Computed values

Task: estimate the PBE result for LuAu2In(1 1 0) surface (No. 225) (9.8 Å film).
Answer: surface energy 0.9 J m-2

Task: estimate the PBE result for V_Sn⁰ (site 2 of 2) in SnSi2 (No. 156) (24-atom cell).
Answer: M_tot per cell 0.022 μB and maximum local spin moment 0.001 μB

Q: What does PBE+D3(BJ) give for a sheet of TiMo3Te8 (Pm) (2 layers)?
A: The cleavage energy Ecl is 0.7 J m-2.

Q: What does HSE06@PBE give for CsTlClI(1 1 0) surface (No. 99) (10.5 Å film)?
A: The calculated E_gap is 3.6 eV.

Task: estimate the PBEsol result for the (110) surface of CoCu2Ti (P4mm) (6.4 Å film) (remark: doubtful).
Answer: average DOS within approximately ±0.2 eV of the Fermi level 0.481 states/eV per atom

Q: What does PBEsol give for a neutral N vacancy (site 1 of 5) in Sc2In2AlN5 (Imm2) (30-atom cell, from the pure elements)?
A: The formation energy is 2.0 eV.

Q: What does PBE give for Ga_Sb (next to 6 Sb) in BiSb3 (No. 160) (1 in 21)?
A: The average DOS within approximately ±0.4 eV of the Fermi level is 0.272 states/eV per atom.

Task: estimate the PBEsol result for H_i⁰ in cubic strontium titanium trioxide (40-atom cell).
Answer: calculated largest Eg near the Fermi energy 1.048 eV and calculated E_gap (HOMO-LUMO) 0.323 eV
Measurements on undoped SrTiO3 (Pm-3m) find a band gap of 3.2 eV (298 K).

Task: estimate the r2SCAN result for Au9HgSn2(1 0 0) surface (No. 5) (13.2 Å film).
Answer: average DOS within approximately ±0.2 eV of the Fermi level 0.281 states/eV per atom

Q: What does PET-MAD-S 1.6 (machine-learned potential) give for CaSn(1 0 0) surface (No. 63) (7.2 Å film)?
A: The surface energy is 1.0 J m-2.

Task: estimate the r²SCAN+rVV10 result for Nb_Sn (site 3 of 3) in Sn3PtSe8 (No. 10) (1 in 6) (remark: doubtful: it includes the strain energy of another functional's geometry).
Answer: substitution energy E_sub -0.8 eV

Q: What does HSE06 give for a 2D slab of dibismuth triselenide (Bi2Se3) (under +1% of biaxial strain in its plane)?
A: The calculated largest Eg near the Fermi energy is 1.337 eV and the calculated E_gap (HOMO-LUMO) is 1.337 eV.